Simulation summary

An Al atom (bonded to 3 N at 1.88 to 1.90 Å; 1.9 Å from the defect's centre; 3.6 Å into the Al0.25Ga0.75N from the interface at the N face (000-1) of GaN) at an N vacancy (charge 0; spin moment 1 μB; 4.1 Å into the Al0.25Ga0.75N from the interface at the N face (000-1) of GaN) in a stack of coherently strained Al0.25Ga0.75N on GaN(0001) was studied in HSE06 (remark: one small model of the interface; the alloy is an ordered stand-in), where its ground-state Al partial charge from intrinsic atomic orbitals equals 0.92 e.

Within HSE06 on HSE06+D3(BJ) geometries, an Al atom (bonded to 5 O at 1.72 to 2.08 Å; 1.9 Å from the defect's centre; 2.1 Å into the amorphous Al2O3 from the interface) at an O dangling bond (backed by two Al) (charge 0; spin moment 1 μB; 1.7 Å into the amorphous Al2O3 from the interface) in a stack of amorphous Al2O3 on monolayer MoS2 (remark: one small model of the interface) is found to have a ground-state Al partial charge from intrinsic atomic orbitals of 1.30 e.

An Al atom (bonded to 5 O at 1.82 to 2.05 Å; 2.2 Å from the defect's centre; 2.1 Å into the amorphous Al2O3 from the interface at the Ga face (0001) of GaN) at an O vacancy (charge 0; 1.1 Å into the amorphous Al2O3 from the interface at the Ga face (0001) of GaN) in a stack of Al2O3-covered GaN(0001) was studied in HSE06 (remark: one small model of the interface; the glass has partly ordered), where its ground-state Al partial charge from intrinsic atomic orbitals equals 1.26 e.